Computed values

* VNi5 (C2/m), on the lattice of TiNi5: HSE06 density of states within about 0.2 eV of the Fermi energy 0.529 states/eV per atom